AlNb2ZrB8 in P6/mmm was studied in r2SCAN, where its orbital-resolved DOS at E_F for Zr 4d (eV⁻¹ per Zr atom) equals 0.39, its orbital-resolved DOS at E_F for Nb 4d (eV⁻¹ per Nb atom) equals 0.70, its orbital-resolved DOS at E_F for Al 3p (eV⁻¹ per Al atom) equals 0.024 and its orbital-resolved DOS at E_F for B 2p (eV⁻¹ per B atom) equals 0.084.

Tl2Au in I4/mcm was studied in r2SCAN, where its orbital-resolved DOS at E_F for Au 5d (eV⁻¹ per Au atom) equals 0.065, its orbital-resolved DOS at E_F for Tl 6s (eV⁻¹ per Tl atom) equals 0.070 and its orbital-resolved DOS at E_F for Tl 6p (eV⁻¹ per Tl atom) equals 0.36.